Calculated properties

| Formula | Symmetry | System | Theory | Remark | Net moment [μB/atom] |
|---|---|---|---|---|---|
| Bi2ScFeO6 | R3 | +3% biaxial strain in the (11-20) plane, other dimensions held | PBEsol | - | 0.5 |
| Ta2FeBiO8 | Cm | +2% [010] uniaxial strain | PBE+U | - | 0.4 |
| RuScLa2O6 | P4/mmm | 6 GPa | r²SCAN | - | 0.1 |
| PtNi7 | C2/m | - | r²SCAN | - | 0.7 |
| ReMo3S5Se3 | P3m1 | (0001)-plane biaxial strain: +1.6%, cell clamped out of plane | PBE+D3(BJ) | - | 0.0 |
| Co2NiNb | P4/mmm | in the unit cell of NbRhCo2 | PBEsol | - | 0.2 |
| Ru3Pt2CoFe2 | Pmm2 | in the unit cell of Fe2CoPt2Ni3 | PBEsol | doubtful | 0.7 |
| Al3GdB3 | P6_3/mmc | - | PBE+U | - | 0.0 |
| Fe9CoPt2 | P2/m | +3.6% shear strain between [001] and [010] | LDA | - | 2.2 |
| Fe3MnGe8 | C222 | +2% [010] uniaxial strain, lateral dimensions fixed | LDA | - | 0.3 |
| Mn2MgS4 | Fd-3m | - | r2SCAN+rVV10 | - | 0.7 |
| VK3RbO4 | P-1 | - | r²SCAN | - | 0.1 |